Calculated properties

## β-phase Si₃N₄ (0001) surface functionalized with NH₂ at 6.0 groups/nm² and NH at 6.0 groups/nm², etch step (*N)2(*NH)Si(OCH3) + HF(g) + H2O(g) → (*N)2SiF(OCH3)···*NH2 + H2O(g) (HF adding across the Si-N back bond (to *NH), with H2O as the proton's relay), 1.50 nm² cell
transition-state theory on HSE06-D3(BJ)//r2SCAN+rVV10 with a ωB97M-V cluster correction results
remark: r2SCAN+rVV10 missed its lab check on barriers; the products lie above the transition state
log10(k/s⁻¹) for barrier crossing from the adsorbed state at 25 °C: -7.5
log10(k/s⁻¹) for barrier crossing from the adsorbed state at 250 °C: 0.8
log10(k/s⁻¹) for barrier crossing from the adsorbed state at 600 °C: 5.3

## TiF₄ on the bare (001) surface of TiSi₂ in the C54 structure, coverage 0.64 per nm², intact
r2SCAN+rVV10 results
remark: the thin slab distorts; the surface is metastable, as it has a lower form
total Bader charge summed over the adsorbate atoms, net of nuclear charge: -0.73 e
adsorption-induced work function change: 0.73 eV

## reaction cyclo[C(CH2CH3)CH2CH2CHCH]* → EtCpH* + H* on Mo(110), EtCpH: 1-ethylcyclopentadiene
rev-vdW-DF2 results
remark: not checked against measurements
energy of reaction with all species adsorbed separately: -0.57 eV

## model SiOCH: methylated a-SiO₂, 2.8 Si-CH₃ nm⁻², 1.4 OH nm⁻², (1,3-cyclohexadiene)(p-cymene)ruthenium adsorbed on a full inhibitor layer of bis(dimethylamino)dimethylsilane (bound by SiMe2(NMe2)2 + H* → SiC4H12N* + C2H7N; 0.7 per nm²), 1.45 nm² cell
optB88-vdW//r2SCAN+rVV10 results
remark: not checked against measurements; one patch of a glass that a learned potential made; the slab may have a lower form
molecular E_ads, negative for exothermic adsorption: -1.13 eV

## polar orthorhombic (Pca21) HfO2 with Al on 3.12% of the cation sites, Sc on 3.12% of the cation sites and compensating vacancies on 1.56% of the O sites, stress-free, one quasi-random Hf30AlScO63 cell, uniform polarization reversal with oxygen crossing the cation planes, through Pbcm
LDA results
remark: not checked against measurements
polarisation switching barrier: 171.3 meV per formula unit
E_reversed − E_initial (dopants fixed in place): 21.5 meV per formula unit
spontaneous polarization Ps (half the switched charge along c): 72.2 μC/cm2

## copper (111) (clean starting surface, added fluorine coverage 4.6 nm⁻²), recoil ejection of F from the surface, kick along the outward normal to the F atom, which has 3 F-Cu bonds to the surface and is outermost, 0.66 nm² cell at 0 K
r2SCAN molecular dynamics results
remark: not checked against measurements; the fragment may still share charge with the slab where its flight was stopped
est. post-escape outward K.E. of F (recoil energy 4.279 eV): 0.12 eV

## the gas-phase dissociation In(MeCp)Me → InMe + MeCp
B2GP-PLYP-D3(BJ)//ωB97X-D3(BJ) results
remark: not checked against measurements
dissociation energy at 0 K: 1.19 eV

## aqueous equilibrium [MoO3(OH)]⁻ + C9H7NO ⇌ [MoO3(C9H6NO)(H2O)]⁻, ligand, in any protonation state: 8-hydroxyquinolinate
ωB97M-V/SMD//B3LYP-D4 with 12 explicit outer waters results
remark: not checked against measurements, and ωB97M-V/SMD's mean absolute error on binding constants is 1.8 log units
log K value for the reaction at 25 °C: 5.5
standard reaction free energy ΔG° at 25 °C: -31.4 kJ/mol